First-principles data

r2SCAN predicts that an O atom (bonded to 2 In and 1 Ga; 3.05 Å from the defect) at an O vacancy holding two H (charge +2; as one H on metal and a hydroxyl; the missing O was bonded to 2 In, 1 Ga and 1 Zn; nearest metals Ga at 1.8 Å, In at 2.2 Å, Zn at 2.5 Å, In at 2.5 Å and In at 3.6 Å) in amorphous indium gallium zinc oxide with an atomic ratio of In:Ga:Zn = 2:3:1 (remark: not checked against measurements; a learned potential made the glass; without the cell's charged background, about 0.2 eV higher per unit of positive charge; with the core hole its sign may differ) has an initial-state chemical shift of the O 1s binding energy from its mean in the defect-free film of -0.61 eV and an initial-state ΔBE(O 1s) vs. the same atom without the defect of 0.07 eV.

r2SCAN gives an O atom (bonded to 1 In, 1 Ga and 1 Zn; 3.69 Å from the defect) at interstitial H (charge -1; as a hydroxyl; nearest metals Zn at 2.5 Å, Ga at 2.6 Å, In at 2.7 Å, Zn at 2.8 Å and Ga at 3.0 Å) in amorphous InGaZnO$_{4}$ with a low mass density of 5.53 g cm⁻³ (remark: not checked against measurements; a learned potential made the glass; the structure isn't a minimum in HSE06; metals trap two of the electrons, and in HSE06 such forms are almost never as stable as charge +1; includes a lasting rearrangement of the glass; without the cell's charged background, about 0.2 eV higher per unit of positive charge; with the core hole its sign may differ) an initial-state chemical shift of the O 1s binding energy from its mean in the defect-free film of -0.12 eV and an initial-state ΔBE(O 1s) vs. the same atom without the defect of 0.18 eV.

r2SCAN gives an O atom (bonded to 1 In and 3 Zn; 2.93 Å from the defect) at an O vacancy (charge +2; the missing O was bonded to 4 Zn; nearest metals Zn at 1.7 Å, Zn at 2.1 Å, Zn at 2.9 Å, Zn at 2.9 Å and Zn at 3.0 Å) in In-Zn-O in the amorphous phase (In:Zn at. ratio 1:5) (remark: not checked against measurements; a learned potential made the glass; without the cell's charged background, about 0.2 eV higher per unit of positive charge; with the core hole its sign may differ) an initial-state chemical shift of the O 1s binding energy from its mean in the defect-free film of -0.09 eV and an initial-state ΔBE(O 1s) vs. the same atom without the defect of 0.10 eV.

r2SCAN gives an O atom (neighbours In at 2.17 Å (which has 6 O), In at 2.18 Å (6 O), In at 2.20 Å (5 O), In at 2.24 Å (4 O); 3.14 Å from the defect) at an O vacancy holding one H (charge -1; as H on metal; the missing O was bonded to 4 In; nearest metals In at 2.1 Å, In at 2.3 Å, In at 2.3 Å, In at 2.6 Å and Ga at 3.1 Å) in amorphous In-Ga oxide (In:Ga = 1:1) (remark: not checked against measurements; a learned potential made the glass; it may ionize in a larger cell; metals trap two of the electrons, and in HSE06 such forms are almost never as stable as charge +1; without the cell's charged background, about 0.2 eV higher per unit of positive charge; with the core hole its sign may differ) an initial-state chemical shift of the O 1s binding energy from its mean in the defect-free film of 0.30 eV and an initial-state ΔBE(O 1s) vs. the same atom without the defect of 0.56 eV.

r2SCAN gives an O atom (bonded to 2 In and 2 Zn; 2.78 Å from the defect) at an O vacancy holding one H (charge -1; as H on metal; the missing O was bonded to 1 In, 1 Ga and 2 Zn; nearest metals Zn at 2.0 Å, In at 2.1 Å, Zn at 2.3 Å, Ga at 2.4 Å and Zn at 2.9 Å) in amorphous indium gallium zinc oxide with an atomic ratio of In:Ga:Zn = 5:1:6 (remark: not checked against measurements; a learned potential made the glass; it may ionize in a larger cell; metals trap two of the electrons, and in HSE06 such forms are almost never as stable as charge +1; without the cell's charged background, about 0.2 eV higher per unit of positive charge; with the core hole its sign may differ) an initial-state chemical shift of the O 1s binding energy from its mean in the defect-free film of -0.45 eV and an initial-state ΔBE(O 1s) vs. the same atom without the defect of -0.11 eV.

r2SCAN predicts that an O atom (bonded to 2 Ga and 1 Zn; 2.41 Å from the defect) at an O vacancy holding two H (charge +2; as one H on metal and a hydroxyl; the missing O was bonded to 1 In, 2 Ga and 1 Zn; nearest metals Ga at 1.7 Å, Ga at 2.2 Å, In at 2.4 Å, Zn at 2.5 Å and Zn at 3.6 Å) in amorphous indium gallium zinc oxide with an atomic ratio of In:Ga:Zn = 1:2:1 (remark: not checked against measurements; a learned potential made the glass; without the cell's charged background, about 0.2 eV higher per unit of positive charge; with the core hole its sign may differ) has an initial-state chemical shift of the O 1s binding energy from its mean in the defect-free film of -0.21 eV and an initial-state ΔBE(O 1s) vs. the same atom without the defect of 0.73 eV.

r2SCAN gives an O atom (bonded to 3 In; 3.52 Å from the defect) at an O vacancy (charge 0; the missing O was bonded to 3 In; nearest metals In at 1.9 Å, In at 2.0 Å, In at 2.3 Å, In at 3.5 Å and In at 3.8 Å) in amorphous In-Ga-Zn oxide (In:Ga:Zn = 10:1:1) (remark: not checked against measurements; a learned potential made the glass; it may ionize in a larger cell; with the core hole its sign may differ) an initial-state chemical shift of the O 1s binding energy from its mean in the defect-free film of -0.13 eV and an initial-state ΔBE(O 1s) vs. the same atom without the defect of 0.13 eV.

r2SCAN gives an O atom (bonded to 2 Ga and 1 Zn; 2.77 Å from the defect) at an O vacancy (charge 0; the missing O was bonded to 3 Ga; nearest metals Ga at 1.5 Å, Ga at 1.9 Å, Ga at 2.5 Å, Ga at 3.1 Å and Ga at 3.5 Å) in Ga-Zn-O in the amorphous phase (Ga:Zn at. ratio 5:1) (remark: not checked against measurements; a learned potential made the glass; with the core hole its sign may differ) an initial-state chemical shift of the O 1s binding energy from its mean in the defect-free film of -0.35 eV and an initial-state ΔBE(O 1s) vs. the same atom without the defect of -0.24 eV.

r2SCAN predicts that an O atom (bonded to 2 In and 2 Zn; 3.76 Å from the defect) at an O vacancy holding two H (charge 0; as two H on metals; the missing O was bonded to 1 In, 1 Ga and 2 Zn; nearest metals Ga at 1.8 Å, Zn at 1.8 Å, Zn at 2.5 Å, In at 2.9 Å and Zn at 3.5 Å) in amorphous indium gallium zinc oxide with an atomic ratio of In:Ga:Zn = 1:3:6 (remark: not checked against measurements; a learned potential made the glass; includes a lasting rearrangement of the glass; with the core hole its sign may differ) has an initial-state chemical shift of the O 1s binding energy from its mean in the defect-free film of 0.01 eV and an initial-state ΔBE(O 1s) vs. the same atom without the defect of 0.07 eV.

r2SCAN gives an O atom (bonded to 3 Ga; 3.43 Å from the defect) at an O vacancy holding two H (charge +2; as one H on metal and a hydroxyl; the missing O was bonded to 3 Ga; nearest metals Ga at 1.8 Å, Ga at 1.9 Å, Ga at 2.2 Å, Ga at 2.8 Å and Ga at 2.9 Å) in Ga$_{2}$O$_{3}$ in the amorphous phase (remark: not checked against measurements; a learned potential made the glass; without the cell's charged background, about 0.2 eV higher per unit of positive charge; with the core hole its sign may differ) an initial-state chemical shift of the O 1s binding energy from its mean in the defect-free film of -0.07 eV and an initial-state ΔBE(O 1s) vs. the same atom without the defect of 0.03 eV.

r2SCAN gives an O atom (bonded to 2 Ga and 1 Zn; 2.75 Å from the defect) at an O vacancy holding two H (charge +2; as one H on metal and a hydroxyl; the missing O was bonded to 3 Ga; nearest metals Ga at 1.6 Å, Ga at 2.0 Å, Ga at 2.3 Å, Zn at 3.1 Å and Ga at 3.2 Å) in Ga-Zn-O in the amorphous phase (Ga:Zn at. ratio 2:1) (remark: not checked against measurements; a learned potential made the glass; without the cell's charged background, about 0.2 eV higher per unit of positive charge; with the core hole its sign may differ) an initial-state chemical shift of the O 1s binding energy from its mean in the defect-free film of -0.03 eV and an initial-state ΔBE(O 1s) vs. the same atom without the defect of 0.05 eV.

r2SCAN gives an O atom (bonded to 1 In and 3 Zn; 3.12 Å from the defect) at interstitial H (charge -1; as a hydroxyl; nearest metals Zn at 2.2 Å, Zn at 2.7 Å, In at 2.7 Å, Zn at 2.7 Å and Zn at 2.8 Å) in amorphous indium gallium zinc oxide with an atomic ratio of In:Ga:Zn = 1:1:4 (remark: not checked against measurements; a learned potential made the glass; it may ionize in a larger cell; metals trap two of the electrons, and in HSE06 such forms are almost never as stable as charge +1; without the cell's charged background, about 0.2 eV higher per unit of positive charge; with the core hole its sign may differ) an initial-state chemical shift of the O 1s binding energy from its mean in the defect-free film of 0.17 eV and an initial-state ΔBE(O 1s) vs. the same atom without the defect of 0.09 eV.